{"formula": "o-hafnium oxide", "sg": "#29", "case": "La incorporated on the Hf sublattice neighboring Ta incorporated on the Hf sublattice, energetically preferred configuration in each charge state", "xc": "HSE06 hybrid DFT", "remark": "the supercell may bias an open shell's anisotropy; not checked against measurements", "ΔE^f (q = -3, E_F = E_v, hydrostatic, ΔV/V_0 = -1.5%) [meV]": 374, "ΔE^f (q = -3, E_F = E_v, hydrostatic, ΔV/V_0 = +1.5%) [meV]": -356, "change in defect formation energy at -2% biaxial strain in the (001) plane for charge state -3, with the Fermi level at the VBM [meV]": 298, "change in defect formation energy at +2% biaxial strain in the (001) plane for charge state -3, with the Fermi level at the VBM [meV]": -376, "ΔE^f (q = -3, E_F = E_v, σ ∥ [100], ε = -1%) [meV]": 24, "ΔE^f (q = -3, E_F = E_v, σ ∥ [100], ε = +1%) [meV]": -26}